DFT results

formula & symmetry & case & method & result & experiment \\
\hline
Ca12Fe8Zr8Si3CO48 & I-4 & - & r²SCAN+U & bulk modulus B 131 GPa & - \\
Al3Pu2Ge3 & Pmmm & - & r²SCAN+rVV10 & atomic volume 19 A^3/atom & - \\
HgRbI3 & P2_1/c & - & r²SCAN+rVV10 & formation enthalpy -0.9 eV per atom & - \\
CuGe12Si16P3 & P1 & Cl_i & r²SCAN, against HSE06's band edges & donor energy level below the bottom of the conduction band 0.10 eV; acceptor level above the VBM 0.54 eV; trap depth of the deepest defect level, relative to the nearest band edge 0.10 eV & - \\
rock-salt GaTe & Fm-3m & - & r²SCAN & elastic shear modulus 24 GPa; Young's modulus (Y) 62 GPa & - \\
Y5Li3S8 & R-3m & - & r²SCAN+rVV10 & bulk modulus B 69 GPa & - \\
chalcopyrite CuInSe2 & I-42d & (111) surface & r²SCAN & E_surf 0.5 J m⁻² & - \\
Cu3Ge & Pm-3m & (111) surface plane & r²SCAN & work function φ 4.8 eV & Cu3Ge (ε1, orthorhombic, Pmmn): work function = 4.47 eV (film, epitaxial on c-plane sapphire, average, calibrated against HOPG, KPFM) \\
CuAg2PS4 & Pmn2_1 & - & r²SCAN & bulk modulus B 65 GPa & - \\
BaIn4Se7 & Pmn21 & - & HSE06 & computed minimum direct energy gap 2.08 eV & - \\
MnHf3N & Cmcm & - & r²SCAN & density 12.25 g cm⁻³; energy relative to competing phases 35 meV atom⁻¹; cohesion energy 6.32 eV per atom; D(E_F) 0.66 per eV per atom & - \\
L12 AgCu3 & Pm-3m & (110) surface plane & r²SCAN & E_surf 1.5 J m⁻² & - \\
ordered Sr0.75Ca0.25ClF & P4mm & - & HSE06 & formation enthalpy -3.4 eV per atom & - \\
Sc11Ge10 & I4/mmm & - & PBEsol & elastic shear modulus 57 GPa; Young's modulus (Y) 141 GPa & - \\
Bi3In3La2 & Pmmm & - & r²SCAN+rVV10 & elastic shear modulus 24 GPa; Young's modulus (Y) 64 GPa & - \\
HgGa2Se2 & R-3m & - & a fit to the RPA's screening (on r²SCAN's bands) & inverse screening length 1.17 Å⁻¹ & - \\